Formula & System & Theory & Remark & Result \\
\hline
[In(C$_{10}$H$_8$N$_2$)(H$_2$O)$_4$]³⁺ in aqueous solution & octahedral, singlet, ligand bound by 2 ring N; ligand, in any protonation state: 2,2′-bipyridine & B3LYP-D4/C-PCM with 12 explicit outer waters & - & ⟨r(In–N_ring)⟩ 2.248 Å; average In–O$_w$ bond distance 2.197 Å; total number of HBs donated to the outer solvating waters 8; number of HOH···solute hydrogen bonds from the outer waters 0.00 \\
alpha-aluminium oxide & Cu-for-Al substitution (CuAl), ground-state configuration in each charge state & HSE06 hybrid DFT & the supercell may bias an open shell's anisotropy; not checked against measurements & (-1/-2) charge transition level above the VBM at -1.5% hydrostatic volume change 5.230 eV; (-1/-2) charge transition level above the VBM at +1.5% hydrostatic volume change 5.024 eV; thermodynamic transition level ε(-1/-2) relative to the valence band maximum under -2% biaxial strain in the (001) plane 5.320 eV; thermodynamic transition level ε(-1/-2) relative to the valence band maximum under +2% biaxial strain in the (001) plane 4.717 eV; Fermi level above E$_V$ at which the stable charge state changes between -1 and -2, for the lowest-energy defect orientation at -1% strain under uniaxial stress along [100] 5.182 eV; Fermi level above E$_V$ at which the stable charge state changes between -1 and -2, for the lowest-energy defect orientation at +1% strain under uniaxial stress along [100] 5.077 eV \\